Calculated properties

At the RPBE ΔSCF on r2SCAN+rVV10 geometries level, a surface Ir atom (bonded to 9 Ir, and to C of the adsorbate; 1.2 Å below the adsorbate-free surface's top heavy atom) beside intact adsorbed HCHO on 0.25 ML O(fcc)/Ir(111)-(2×2) (surface concentration Γ = 0.98 nm⁻²) (remark: at best metastable, as a reacted form is lower) shows a core-level Ir 4f7/2 binding energy (from the Fermi level, calibrated to one measured line) of 60.34 eV and a core-level Ir 4f7/2 binding-energy shift (relative to the substrate's own line) of -0.47 eV.